Computed values

| formula | space group | case | theory | remark | result | expt. |
|---|---|---|---|---|---|---|
| orthorhombic Au1 Pt1 Ru1 Ti1 | Pmmm | with the lattice vectors of TiRuIrPt | DFT (r2SCAN) | - | theoretical bandgap energy 0.00 eV | - |
| orthorhombic Mg3 O8 V2 | Cmce | (100) in-plane biaxial strain of +0.5% | DFT (r2SCAN) | - | low-frequency dielectric constant 9.1 | unstrained Mg3 O8 V2 (Cmce): static permittivity = 7.9 (ceramic, microwave frequency, sintered at 950 C) |
| tetragonal Al5 Ni4 Rh1 | P4/mmm | - | PET-OMat-S (machine-learned potential) | - | volume per atom 12.3 Å3/atom | - |
| tetragonal Ru2 W1 Zn1 | P4/mmm | - | optB86b-vdW | - | volume per atom 14.1 Å3/atom | - |
| PdCuIn2 | P4/mmm | - | DFT-PBEsol | - | second-order elastic constant C13 108.0 GPa; second-order elastic constant C33 138.3 GPa; second-order elastic constant C44 51.75 GPa; direction-averaged ωp 6.933 eV; in-plane Drude plasma frequency 6.945 eV; intraband plasma frequency ωp (E ∥ c) 6.910 eV | - |
| Y6Zn4InGa | C2/m | - | DFT (r2SCAN) | without LO-TO splitting | maximum zone-center phonon frequency (no LO-TO splitting) 177 cm-1 | - |
| trigonal C1 Si1 Sn2 | P3m1 | - | DFT-PBEsol | - | volume per atom 21.1 Å3/atom | - |
| rhombohedral ordered Sn₀.₄Si₀.₆ | R3m | - | PET-OMat-S (machine-learned potential) | - | volume per atom 26.3 Å3/atom | - |
| trigonal O6 Sb1 Te1 Tl1 | P312 | (0001) in-plane biaxial strain of -2% | rev-vdW-DF2 | - | theoretical min. direct gap 2.398 eV | - |
| monoclinic ordered Hf₀.₅Zr₀.₅O₂ | Pc | - | PET-OMat-S (machine-learned potential) | without LO-TO splitting | maximum zone-center phonon frequency (no LO-TO splitting) 735 cm-1 | - |
| cinnabar CdTe | P3121 | - | Stillinger-Weber (force field) | - | lowest zone-center optical phonon frequency (negative if imaginary) 16.66 cm-1 | - |
| monoclinic Ca2 Ga1 Ni2 | C2/m | - | r²SCAN-L | - | mean density of states in a window of roughly ±0.4 eV centred on EF 0.571 states/eV per atom | - |